Simulation summary

Within DFT (r2SCAN), Mg2FeH4 (Cmcm, no. 63) is found to have a ΔHf of -0.22 eV per atom.